Within rev-vdW-DF2, the reaction Al(CH3)2* + RhCl(CO)2* → Al(CH3)2Cl* + Rh(CO)2* on Rh(211) (remark: further bonds break past the saddle) is found to have a Rh-Cl bond length in the transition state (breaking bond) of 3.11 Å, a length of the forming Al-Cl bond in the transition state of 3.13 Å, a rigid-slab imaginary frequency at the first-order saddle point, given as a positive number of 63 1/cm, a net Bader charge of the adsorbate at the transition state of 0.37 e and a ΔZPE‡ (forward) of 0.00 eV.